DFT results

LDA on r²SCAN+rVV10 geometries predicts that a free-standing (111) film of 5 cation layers cut from polar orthorhombic (Pca21) Hf0.5Zr0.5O2 (polar axis c, Hf and Zr in alternate planes, with 4 × (O added as a peroxide) on each face per 45 Å² cell) (remark: not checked against measurements) has a ΔE_bulk of the parent phase relative to the m-phase (P21/c) of 43.3 meV per cation and a vacuum-level shift on going from the negatively to the positively polarised face of -1.04 eV.

RPBE//rev-vdW-DF2 gives the reaction CH3CHCH2N(CH3)CH3* → CH3CHCHN(CH3)CH3* + H* on Ni/Si-terminated NiSi(111) (remark: not checked against measurements) a ΔE of reaction with adsorbates at infinite separation of 0.07 eV.

HSE06 gives a P interstitial in zinc-blende gallium phosphide in F-43m (lowest-energy structure taken separately for each charge) (remark: not checked against measurements) an algebraically smallest eigenvalue of P_ij, the elastic dipole tensor, in the 0 charge state (positive if the crystal expands) of 5.5 eV, an intermediate eigenvalue of the elastic dipole tensor in charge state 0 (positive for lattice expansion) of 9.0 eV and a highest principal component of the elastic dipole tensor, P_max (charge state 0, positive for expansion of the host) of 21.3 eV.

ωB97M-V//ωB97X-D3(BJ) predicts that the gas-phase dissociative ionization e⁻ + SiF4(thf) → SiF4 + THF⁺ + 2 e⁻ (thf: tetrahydrofuran) (remark: not checked against measurements) has a thermodynamic threshold (T = 0 K) of 9.50 eV.

HSE06 on r²SCAN geometries predicts that a Ga atom (bonded to 4 O at 1.83 to 1.89 Å) in amorphous In-Ga-Zn oxide (In:Ga:Zn = 1:1:2) (defect-free, quenched sample 2) (remark: such values missed their lab check; a learned potential made the glass) has a ⁷¹Ga C_Q of 10.5 MHz.

r²SCAN+rVV10 gives the reaction Zr(C2H5)* + F* + Zn(C2H5)2(g) → Zr(C2H5)2* + ZnF(C2H5)(g) at a top Zr atom (originally bonded to 6 F) on β-ZrF4(-111) slab (simulation cell with a 1.80 nm² cross-section parallel to the surface) (remark: not checked against measurements) a reaction energy of ligand uptake of 1.68 eV.

r2SCAN predicts that a Zn atom (bonded to 4 O; 3.76 Å from the defect) at an O vacancy holding two H (charge +2; as one H on metal and a hydroxyl; the missing O was bonded to 3 In and 1 Ga; nearest metals In at 2.1 Å, In at 2.2 Å, Ga at 2.3 Å, In at 2.4 Å and Ga at 3.4 Å) in amorphous InGaZnO4 (remark: such values missed their lab check; a learned potential made the glass) has a ⁶⁷Zn quadrupolar coupling constant C_Q of 22.8 MHz and an EFG tensor asymmetry of 0.57.

harmonic transition-state theory on RPBE//rev-vdW-DF2 gives SiCl3CH2CHCH2(ads) → CH2CHCH2(ads) + SiCl3(ads) on CoSi2(111) with Si termination a log10 of the reverse rate constant in s⁻¹ at 300 °C, per site at unit coverages of -5.1 and a log10 of the reactive sticking probability at 300 °C of -24.8.

r²SCAN+rVV10 gives an M-phase (P21/c) ZrO2 (-101) film with 8 layers of metal ions and vacuum on both sides (surface loading of 2 H2O for every 35 Å² of each face) (remark: not checked against measurements) a ⟨d_M–H2O⟩ for 1-coordinate surface H2O of 2.29 Å and a mean Bader charge of surface μ_1-H2O of 0.01 e.

ωB97M-V//ωB97X-D3(BJ) gives the gas-phase dissociation RuH2F⁺ (rearranged) → RuH2⁺ (rearranged) + F (remark: not checked against measurements) a dissociation energy (T = 0 K) of 3.17 eV.

ωB97M-V//PBE0-D3(BJ) gives the gas-phase reaction Ge(acnac)2 → Ge(acnac) + acnac (acnac: 4-methylamino-3-penten-2-onato) (remark: not checked against measurements) a BDE at 298 K of 305.5 kJ/mol, a ΔG_rxn at 298 K and 1 bar of 239 kJ/mol, a ΔG_rxn at 500 K and 1 bar of 193 kJ/mol and a ΔG_rxn at 700 K and 1 bar of 148 kJ/mol.

ωB97M-V//ωB97X-D3(BJ) gives the gas-phase dissociative ionization e⁻ + SiH2MeCl → SiH2Me + Cl⁺ + 2 e⁻ (remark: not checked against measurements) a thermodynamic threshold (T = 0 K) of 17.86 eV.

HISS predicts that H at an interstitial site in amorphous In-Zn oxide (In:Zn = 1:2 at. ratio) (E_F at the CBM, referenced to ½H2) (remark: a learned potential made the glass; not checked against measurements) has a root-mean-square deviation of the formation energy from its site average, charge +1 of 0.24 eV.

ωB97M-V/SMD//B3LYP-D4 predicts that the second intermediate along the reaction coordinate for Ga–O cleavage by HF2⁻ in water (Ga2O3 modeled as a GaF2(H2O)-OGa(OH)2(H2O) cluster) (3 further explicit waters, etchant at 1 mol/L, a path on which the metal first binds the new group; at this point: with the bond whole and a new group other than water on the metal) has a Wiberg bond order between the central Ga and the leaving O of 0.39, an IAO partial charge of the central Ga of 1.36 e and a q_IAO(leaving O) of -0.83 e.

r²SCAN+rVV10 predicts that a short-circuited capacitor of tetragonal P4mm BaTiO3(001) with TiN(001) electrodes (17 cation planes thick, ending in TiO2, rock-salt TiN strained to fit the film, abrupt single-domain model, planes counted from the interface that the polarization points away from) (remark: not checked against measurements; the electrode is strained by up to 6.1%) has a mean net Bader charge on the cations of cation layer 7 of 2.29 e, a mean net Bader charge on the cations of cation layer 8 of 1.56 e, a mean net Bader charge on the cations of cation layer 9 of 2.29 e, a mean net Bader charge on the cations of cation layer 10 of 1.56 e, a mean net Bader charge on the cations of cation layer 11 of 2.29 e and a mean net Bader charge on the cations of cation layer 12 of 1.56 e.

ωB97X-D3(BJ) gives gaseous ScCl3(AsH3)⁻ (doublet, anion of: (arsine)trichloroscandium) a Hirshfeld charge of the scandium atom of 0.14 e, an algebraically smallest Hirshfeld charge of an individual chlorine atom of -0.41 e, a max. Hirshfeld charge on one Cl atom of -0.39 e, a Hirshfeld charge on the arsine ligand of 0.05 e, an unpaired spin population on scandium from Hirshfeld analysis of 0.83 and a per-atom Cl Hirshfeld spin population of 0.02.

r2SCAN predicts that vanadium (V, which isn't a vacancy) on Ca's site in CaF2 in Fm-3m has a Bader charge on V for defect charge state q = +3 of 2.63 e, a Bader charge on V for defect charge state q = +2 of 2.44 e, a Bader charge on V for defect charge state q = +1 of 2.14 e, a Bader charge on V for defect charge state q = 0 of 1.64 e, a Bader charge on V for defect charge state q = -1 of 0.99 e and a Bader charge on V for defect charge state q = -3 of -0.13 e.

HSE06 ΔSCF on r²SCAN+rVV10 geometries predicts that an O atom (in C12H29HfO4; bonded to H, C and Hf; donating an H bond to O) of reacted Hf(OiPr)4 (turned into C12H29HfO4 (with H from the slab, on O)) on α-cristobalite SiO2(101) surface with 4.9 single silanol groups per nm² (θ = 0.61 nm⁻²) (remark: not checked against measurements; other products may be lower) has a core-level O 1s binding-energy shift (relative to O bonded to C and Hf in gaseous Hf(OiPr)4) of 2.07 eV.

r²SCAN+rVV10 predicts that atomic Cl adsorbed on chlorinated rutile TiO2(110), with 2.6 terminal Cl and 2.6 bridging Cl per nm² (θ = 0.87 nm⁻²) (remark: a bond of the surface opens) has a surface deformation energy of 3.33 eV, an interaction energy (E_int) of the distorted fragments, adsorbate and surface of -4.67 eV, a non-local van der Waals contribution to the adsorption energy of -0.23 eV, a change in zero-point vibrational energy on adsorption of 0.04 eV and a maximum harmonic frequency of the adsorbate of 378 cm-1.

r²SCAN+rVV10 gives a single iridium atom on the (110) face of copper (remark: this method missed its lab check on barriers; the adatom is metastable, as it's lower once it enters or rearranges the surface) a lowest hopping diffusion barrier of 0.527 eV, an activation energy for adatom hopping in the second easiest direction of 2.423 eV and a barrier for replacement of a surface-layer atom by the adatom (exchange process) of 0.266 eV.

r²SCAN with HSE06 band edges gives an interstitial B atom in α-aluminum oxide (dopant-favourable growth limit, μ_B − μ_B(elemental) = 0 eV) (remark: a lower state may be missing; not checked against measurements) a ΔE_f(q = +2) with the Fermi energy at the VBM of -3.02 eV, a ΔE_f(q = +1) with the Fermi energy at the VBM of 1.75 eV, a ΔE_f(q = 0) with the Fermi energy at the VBM of 8.95 eV, a ΔE_f(q = -2) with the Fermi energy at the VBM of 21.23 eV and a ΔE_f(q = -3) with the Fermi energy at the VBM of 27.82 eV.

r²SCAN-D4//ωB97X-D3(BJ) gives the In⁺ + S⁻ ion-pair channel in gas-phase electron–InS collisions (remark: not checked against measurements) a thermodynamic threshold (T = 0 K) of 7.00 eV.

HSE06 gives F interstitial in 5:1:6 (In:Ga:Zn) amorphous In-Ga-Zn oxide (fluoride site at q = -1, F–Zn bond lengths 2.06 and 2.10 Å, Fermi level at the CBM, referenced to ½F2) (remark: a learned potential made the glass; not checked against measurements; one site in one model) a defect formation energy, q = -1 of -2.79 eV.

DD-RSH-CAM gives Cl substituting for Si in β-molybdenum disilicide (remark: this charge state isn't settled) a d_NN(Cl–Mo) at q = -1 of 2.43 Å, an off-center displacement of Cl (charge state -1) of 0.32 Å, a d_NN(Cl–Mo) at q = -3 of 2.36 Å and an off-center displacement of Cl (charge state -3) of 0.33 Å.

CCSD(T) with measured sublimation enthalpies predicts that the reaction MoOCl4(g) + 4/3 (CH3)2NNH2(g) → Mo(s) + 4/3 CH3NCH2(g) + 2/3 N2(g) + 1/2 O2(g) + 4 HCl(g) has a heat of reaction at 298 K (ΔH) of 1.63 eV.

ωB97M-V//ωB97X-D3(BJ) predicts that gaseous V(NEtMe) (name: (ethylmethylamido)vanadium) has an energy of the optimised, rearranged cation relative to the vertically ionised molecule of -0.28 eV and an anion relaxation energy (E_relaxed − E_neutral geometry) of -0.08 eV.

r2SCAN gives an O atom (bonded to 3 Zn; 3.25 Å from the defect) at interstitial H (charge -1; as H on metal; nearest metals Zn at 1.6 Å, Zn at 1.7 Å, Zn at 2.2 Å, Zn at 2.8 Å and Zn at 3.2 Å) in amorphous Ga-Zn mixed oxide with a molar Ga-to-Zn ratio of 1:5 (remark: not checked against measurements; a learned potential made the glass; usually not the lowest form at this charge; includes a lasting rearrangement of the glass; without the cell's charged background, about 0.2 eV higher per unit of positive charge; with the core hole its sign may differ) an initial-state O 1s core-level shift (CLS) from the mean O binding energy in the defect-free film of -0.94 eV and a defect-induced initial-state shift in the O 1s binding energy of the same atom of -0.22 eV.

HSE06 on r²SCAN+rVV10 geometries gives wurtzite ZnO doped with 66.7% Mg on the cation sites ((0001) film, -3% biaxial strain, Mg32Zn16O48 SQS cell, homogeneous polarization switching via the h-BN-like structure) a computed bandgap (at the transition state) of 4.00 eV.

rev-vdW-DF2 gives an interstitial H atom beneath the Mo3Si(110) surface with Si termination (H areal density 1.5 nm⁻², energetically preferred site between 2.15 and 4.3 Å deep) a lowest of the three vibrational frequencies of H (host atoms fixed) of 1240 cm-1, a vibrational wavenumber of H in the frozen host (intermediate mode of three) of 1269 cm-1 and a highest of the three H normal-mode frequencies in a rigid host of 1829 cm-1.

r²SCAN+rVV10 gives a polar o-phase (Pca21) Hf0.5Zr0.5O2 (001) layer between two grounded Si-terminated MoSi2 (001) contacts (8 cation planes thick, ordered alloy, tetragonal MoSi2 strained to fit the film, abrupt single-domain model, polarization counted from cubic fluorite, polarized from bottom to top, with one O vacancy in the outermost layer at the bottom interface, one per 53 Å², neutral cell, planes counted from the interface that the polarization points away from) (remark: not checked against measurements) a mean net Bader charge on the cations of cation layer 7 of 2.66 e and a mean net Bader charge on the cations of cation layer 8 of 2.40 e.

r²SCAN+rVV10//rev-vdW-DF2 predicts that the reaction Ti(CH2)* → Ti* + CH2* on N/Ti-terminated TiN(100) (remark: this method puts whole depositions too far uphill) has a ΔE of reaction with adsorbates at infinite separation of 1.87 eV.

r²SCAN with a full core hole gives an O atom (of a hydroxyl; neighbours Ga at 2.00 Å (which has 6 O), In at 2.18 Å (6 O), In at 2.51 Å (6 O); H at 0.993 Å; 0.99 Å from the defect) at interstitial H (charge +1; as a hydroxyl; nearest metals Ga at 2.4 Å, In at 2.6 Å, In at 2.6 Å, In at 2.9 Å and Ga at 3.2 Å) in amorphous In-Ga-Zn oxide (In:Ga:Zn = 4:1:1) (remark: such values missed their lab check; a learned potential made the glass) an O K-edge XAS onset shift vs. the same atom in the defect-free structure of 2.17 eV and a centre-of-gravity shift of the O K-edge absorption spectrum with respect to the same atom in the defect-free cell of 1.31 eV.